Computed values

## Cu (Fm-3m), cleavage on the (211) plane, cut between atomic planes 0.73 Å apart
RPBE on rescaled r²SCAN geometries results
remark: not checked against measurements
relaxed work of separation (both faces together, in the 1×1 cell): 2.56 J/m²
rigid work of separation (both faces together, unrelaxed): 2.62 J/m²
peak traction (in rigid separation, estimated at r2SCAN's peak opening): 17.4 GPa

## MgO (Fm-3m), cleavage on the (210) plane, cut between atomic planes 0.94 Å apart, with Mg and O outermost on both sides, reconstructed in a cell of 4.20 × 9.38 Å
HSE06 on r²SCAN geometries results
remark: not checked against measurements
relaxed work of separation (both faces together, for the lowest structure found in r2SCAN): 2.96 J/m²

## hexagonal cobalt metal (#194), cleavage fracture on a (0001) plane decorated with Ni_Co substitutional defects, 4.78 Ni per nm² or 1 per 4 primitive cells of the plane, neutral cell, cut between atomic planes 1.98 Å apart
r²SCAN+rVV10 on rescaled PBEsol geometries results
remark: not checked against measurements
relaxed work of separation (both faces together): 5.08 J/m²

## cubic elemental silicon (#227), cleavage along the (100) plane, cut between atomic planes 1.36 Å apart, reconstructed in a cell of 7.69 × 7.69 Å
HSE06 on r²SCAN geometries results
remark: not checked against measurements
relaxed work of separation (both faces together, for the lowest structure found in r2SCAN): 2.87 J/m²

## cubic platinum dialuminide (#225), cleavage along the (100) plane, fluorite-type structure, cut between atomic planes 1.47 Å apart, with Pt outermost on one side and Al on the other
r²SCAN results
remark: not checked against measurements
relaxed work of separation (both faces together, in the 1×1 cell): 3.73 J/m²
rigid work of separation (both faces together, unrelaxed): 3.93 J/m²
peak traction (in rigid separation): 23.0 GPa
opening at the peak traction: 0.7 Å
rigid work of separation per broken bond: 0.71 eV

## cubic ruthenium metal (#225), cleavage along the (111) plane, cut between atomic planes 2.19 Å apart
r²SCAN results
remark: not checked against measurements
relaxed work of separation (both faces together, in the 1×1 cell): 5.13 J/m²
rigid work of separation (both faces together, unrelaxed): 5.35 J/m²
peak traction (in rigid separation): 38.6 GPa
opening at the peak traction: 0.51 Å
rigid work of separation per broken bond: 0.69 eV